Simulation summary

CsSb(SO4)2 in P212121 / r2SCAN shifted to the HSE06 gap / static refractive index n(0) 1.71 / ion-clamped dielectric constant 2.92 / index of refraction n for 589 nm light 1.73 / long-wavelength birefringence 0.045 / birefringence at 589 nm 0.051 / Abbe no. 44
C4H15N5O5S in #2 / r2SCAN+rVV10 shifted to the HSE06 gap / static refractive index n(0) 1.60 / ion-clamped dielectric constant 2.57 / index of refraction n for 589 nm light 1.62 / long-wavelength birefringence 0.123 / birefringence at 589 nm 0.134 / Abbe no. 49
Li2GdIO6 in R-3 / r2SCAN shifted to the HSE06 gap / static refractive index n(0) 1.84 / ion-clamped dielectric constant 3.37 / index of refraction n for 589 nm light 1.86 / long-wavelength birefringence 0.034 / birefringence at 589 nm 0.036 / Abbe no. 45
K2Se4SrZr in #10 / r2SCAN+rVV10 shifted to the HSE06 gap / static refractive index n(0) 2.41 / ion-clamped dielectric constant 5.81 / index of refraction n for 589 nm light 2.69 / long-wavelength birefringence 0.226 / birefringence at 589 nm 0.372 / direct-transition absorption onset at α = 1 × 10⁴ cm⁻¹ 1.82 eV
CuInS3Zr in #11 / r2SCAN shifted to the HSE06 gap / static refractive index n(0) 2.96 / ion-clamped dielectric constant 8.78 / index of refraction n for 589 nm light 3.41 / long-wavelength birefringence 0.155 / birefringence at 589 nm 0.393 / direct-transition absorption onset at α = 1 × 10⁴ cm⁻¹ 1.65 eV
delafossite AgCoO2 in R-3m / r2SCAN+U shifted to the HSE06 gap / static refractive index n(0) 2.67 / ion-clamped dielectric constant 7.13 / index of refraction n for 589 nm light 2.86 / long-wavelength birefringence 0.127 / birefringence at 589 nm 0.150 / Abbe no. 11
CCs2I18Zr7 in #148 / r2SCAN shifted to the HSE06 gap+SOC / static refractive index n(0) 3.08 / ion-clamped dielectric constant 9.50 / index of refraction n for 589 nm light 2.83 / long-wavelength birefringence 0.011 / birefringence at 589 nm 0.048 / direct-transition absorption onset at α = 1 × 10⁴ cm⁻¹ 0.41 eV
WMoTe3Se in P3m1 / r2SCAN+rVV10 shifted to the HSE06 gap / static refractive index n(0) 3.87 / ion-clamped dielectric constant 15.0 / index of refraction n for 589 nm light 4.64 / long-wavelength birefringence 0.798 / birefringence at 589 nm 0.975 / direct-transition absorption onset at α = 1 × 10⁴ cm⁻¹ 1.31 eV
Br6CsCuSe in #5 / r2SCAN+rVV10 shifted to the HSE06 gap / static refractive index n(0) 2.40 / ion-clamped dielectric constant 5.78 / index of refraction n for 589 nm light 3.35 / long-wavelength birefringence 0.274 / birefringence at 589 nm 1.303 / direct-transition absorption onset at α = 1 × 10⁴ cm⁻¹ 1.87 eV
Ba2F7Y in #15 / r2SCAN shifted to the HSE06 gap / static refractive index n(0) 1.57 / ion-clamped dielectric constant 2.47 / index of refraction n for 589 nm light 1.58 / long-wavelength birefringence 0.008 / birefringence at 589 nm 0.008 / Abbe no. 93
Cl8PbPuTl2 in #10 / r2SCAN+rVV10 shifted to the HSE06 gap / static refractive index n(0) 1.99 / ion-clamped dielectric constant 3.97 / index of refraction n for 589 nm light 1.99 / long-wavelength birefringence 0.177 / birefringence at 589 nm 0.071 / direct-transition absorption onset at α = 1 × 10⁴ cm⁻¹ 1.57 eV
Sr2I3Br in C2/m / r2SCAN+rVV10 shifted to the HSE06 gap / static refractive index n(0) 1.88 / ion-clamped dielectric constant 3.52 / index of refraction n for 589 nm light 1.92 / long-wavelength birefringence 0.015 / birefringence at 589 nm 0.017 / Abbe no. 26
ClLi2RbTe in #107 / r2SCAN+rVV10 shifted to the HSE06 gap / static refractive index n(0) 1.90 / ion-clamped dielectric constant 3.62 / index of refraction n for 589 nm light 1.97 / long-wavelength birefringence 0.011 / birefringence at 589 nm 0.019 / Abbe no. 17
Br2NbS2 in #2 / r2SCAN+rVV10 shifted to the HSE06 gap / static refractive index n(0) 2.46 / ion-clamped dielectric constant 6.05 / index of refraction n for 589 nm light 2.63 / long-wavelength birefringence 0.203 / birefringence at 589 nm 0.290 / direct-transition absorption onset at α = 1 × 10⁴ cm⁻¹ 2.63 eV
cesium dodecachloro-closo-dodecaborate (Cs2B12Cl12) in #148 / r2SCAN shifted to the HSE06 gap / static refractive index n(0) 1.70 / ion-clamped dielectric constant 2.89 / index of refraction n for 589 nm light 1.72 / long-wavelength birefringence 0.003 / birefringence at 589 nm 0.004 / Abbe no. 42
potassium diiodoaurate(I) (KAuI2) in #166 / r2SCAN+rVV10 shifted to the HSE06 gap / static refractive index n(0) 1.74 / ion-clamped dielectric constant 3.02 / index of refraction n for 589 nm light 1.78 / long-wavelength birefringence 0.307 / birefringence at 589 nm 0.346 / Abbe no. 23